Computed values

harmonic transition-state theory on RPBE//rev-vdW-DF2 predicts that the reaction Rh(acac)3* → Rh(CH3C(O)CHC(CH2)O)(acac)2* + H* on Rh(111) precovered with 3.8 NH per nm² (1.57 nm² cell, acac: acetylacetonate) (remark: any barrier to entering the layer is left out; may be too fast, as any rise to the separated fragments isn't counted) has a log10 of the reaction probability per collision from the gas (300 °C, if the layer doesn't block it) of -35.1.

harmonic transition-state theory on rev-vdW-DF2 predicts that the loss of one I atom from adsorbed MoO<sub>2</sub>I<sub>2</sub> to the Mo(110) surface, leaving MoO<sub>2</sub>I* and I*, at an oxygen precoverage of 10.7 atoms per nm² (in-plane cell area 1.12 nm²) (remark: this method missed its lab check on clean surfaces' barriers; the layer has a lower arrangement that the search missed; the barrier may be far too high, as the path may not begin at the reactant's lowest pose; the layer rearranges into a higher form than its reference, and a lower one may exist; no saddle was found on the path) has a log10 of the reaction probability per collision from the gas (300 °C, if the layer doesn't block it) of 0.0.

harmonic transition-state theory on RPBE//rev-vdW-DF2 predicts that the reaction Ru(tmm)(CO)3* → Ru(CH2C(CH)CH2)(CO)3* + H* on Ru(0001) precovered with 3.8 NH per nm² (1.59 nm² cell, tmm: trimethylenemethane) (remark: may be too fast, as any rise to the separated fragments isn't counted) has a log10 of the reaction probability per collision from the gas (300 °C, if the layer doesn't block it) of -5.8.

harmonic transition-state theory on RPBE//rev-vdW-DF2 predicts that the surface reaction CH<sub>3</sub>OH_ads → CH<sub>3</sub>_ads + OH_ads on Ir(111) with a F precoverage of 13.6 × 10¹⁴ atoms/cm² (in-plane cell area 1.03 nm²) (remark: any barrier to entering the layer is left out; only an estimate, as no saddle converged) has a log10 of the reaction probability per collision from the gas (300 °C, if the layer doesn't block it) of -10.8.